First-principles data

amorphous InGaZnO4 of low density (5.53 g/cm³), Zn atom (bonded to 4 O; 2.56 Å from the defect) at interstitial H (charge +1; as a hydroxyl; nearest metals Ga at 2.3 Å, Zn at 2.6 Å, Zn at 2.7 Å, Ga at 2.9 Å and In at 3.1 Å) / HSE06 on r²SCAN geometries (remark: such values missed their lab check; a learned potential made the glass) / quadrupole coupling C_Q of ⁶⁷Zn: 27.7 MHz